r2SCAN+rVV10 run on Ba2Be3N3Cl [P321] finished: average volume per atom = 19 Å3/atom